DFT results

Task: estimate the RPBE ΔSCF on r2SCAN+rVV10 geometries result for a surface Cu atom (bonded to 9 Cu, and to Ge of the adsorbate; level with the adsorbate-free surface's top heavy atom; one of 2 alike) beside intact adsorbed Ge2H6 on Cu(111) (clean surface) (coverage 1.14 per nm²) (remark: its lab check passed, but had no case like this; partly dissociated, with a bond stretched by over 18%; at best metastable, as a reacted form is lower).
Answer: Cu 2p3/2 XPS peak position on a Fermi-referenced binding-energy scale calibrated with one measured line 932.63 eV and Cu 2p3/2 core-level shift with respect to the substrate line -0.18 eV